monoclinic C2Nb2Ti (110) surface (C2/c), 4.4 Å thin film; HSE06 (remark: doubtful: it includes the strain energy of another functional's geometry); surface energy per unit area: 3.07 J/m2
TiSi2-type titanium digermanide (110) surface, 4.3 Å thin film; PBEsol; surface energy per unit area: 1.69 J/m2
trigonal Ba2O2SeTeZn2 (11-20) surface (P3m1), 10.5 Å thin film; r2SCAN; surface energy per unit area: 0.43 J/m2
cubic CuNi4Se8 (001) surface (F-43m), 14.8 Å thin film; r²SCAN+rVV10; surface energy per unit area: 0.50 J/m2
monoclinic magnesium metavanadate (MgV2O6) (C2/c), (001) surface, 10.8 Å thin film; HSE06; surface energy per unit area: 0.76 J/m2
orthorhombic BPdPt2 (100) surface (Cmcm), 6.7 Å thin film; r²SCAN+SOC (remark: doubtful: it includes the strain energy of another functional's geometry); surface energy per unit area: 1.60 J/m2
Sc2PdAg (Fm-3m), (110) surface, 7.0 Å film; r²SCAN+rVV10+SOC; surface energy per unit area: 1.43 J/m2
cubic ordered W0.5Mo0.5 (111) surface (Fd-3m), 10.9 Å thin film; r2SCAN; surface energy per unit area: 3.64 J/m2
Mg4CuGa (C2/c), (001) surface, 9.5 Å film; LDA (VWN) (remark: doubtful: it includes the strain energy of another functional's geometry); surface energy per unit area: 0.97 J/m2
tetragonal Al2InNP2 (100) surface (I-4m2), 9.4 Å thin film; r²SCAN+SOC; surface energy per unit area: 0.74 J/m2
orthorhombic Ge6Mo2W (010) surface (Immm), 4.1 Å thin film; optB88-vdW (remark: doubtful: it includes the strain energy of another functional's geometry); surface energy per unit area: 1.30 J/m2
V3P (I-4), (100) surface, 11.6 Å film; r2SCAN; surface energy per unit area: 2.73 J/m2
trigonal Al2Cu4Zn3 (10-10) surface (P-3m1), 7.2 Å thin film; r²SCAN+rVV10 (remark: doubtful: it includes the strain energy of another functional's geometry); surface energy per unit area: 1.43 J/m2
monoclinic CoRuSi2 (001) surface (P2_1), 9.2 Å thin film; PBEsol; surface energy per unit area: 2.10 J/m2
Ag2PO4 (Fddd), (001) surface, 8.9 Å film; LDA (remark: doubtful: it includes the strain energy of another functional's geometry); surface energy per unit area: 0.96 J/m2
orthorhombic BaCu2Si (100) surface (Pmmn), 8.3 Å thin film; r²SCAN+SOC (remark: doubtful: it includes the strain energy of another functional's geometry); surface energy per unit area: 0.87 J/m2